Simulation summary

Compound, Symmetry, Theory, Effective mass of electrons [m_e]
Gd1 K3 P2, #72, r2SCAN+rVV10, 0.47
La2TeS2, Immm, r2SCAN+rVV10, 0.77
O6 Rb3 Sr2 U1, #12, r2SCAN+U, 2.40
Ba2 Nb1 O6 V1, #139, r2SCAN+U, 0.65
Na2SbO(OH)5, P-1, r²SCAN, 0.47
Cu1 K1 Lu2 S4, #63, r²SCAN, 0.63
Ag4TiSe4, I-42m, r2SCAN+rVV10, 1.70
RbScIn2Cl6, R-3, r2SCAN+rVV10, 4.60
Cr4 Ga1 Ni1 Se8, #216, r²SCAN, 0.73
AgCu2Cl6, P-1, r2SCAN+rVV10, 1.40
Ag2 Ba1 O7 Ta2, #139, r²SCAN, 0.61
O8 P2 Ti1 Y1, #5, r2SCAN+U, 13.00
Fe1 K1 O8 S2, #147, r2SCAN+U, 13.00
LaNdCu2O2S2, P4mm, r²SCAN, 0.61
Nb1 Rh2 Sb2 Y1, #31, r²SCAN, 0.87
F2 O5 Rb3 U2, #63, r2SCAN+U, 7.30
VCrGa, I4mm, r²SCAN, 4.00
P3 Rb2, #70, r2SCAN+rVV10, 0.99
Cl7 K1 Ti2, #11, r2SCAN+U+rVV10, 13.00
Ba1 F4 Ge1, #129, r2SCAN+rVV10, 0.74
Cs1 Gd1 Mo2 O8, #13, r²SCAN, 3.30
Ac3 Al2 Cu1 O9, #164, r²SCAN, 1.90
As7 Bi1 Ga8, #216, r²SCAN, 0.03
Hf1 Na2 O6 W1, #148, r²SCAN, 0.60
CuC2NH2Br, #2, r2SCAN+rVV10, 3.10
As4 Ba2 Be2 Ce1, #12, r2SCAN+rVV10, 22.00
Cl9 Li2 Rb3 U1, #164, r2SCAN+U, 11.00
Rb2TlVOF5, I4mm, r2SCAN+U, 21.00
Ca1 Hf4 O12 Sr3, #6, r²SCAN, 0.72
Hg3SnTe2Cl6, C2/m, r2SCAN+rVV10, 0.36
Ga2SiF6, Pnnm, r²SCAN, 0.94
Ba1 F10 Sn2, #15, r²SCAN, 0.69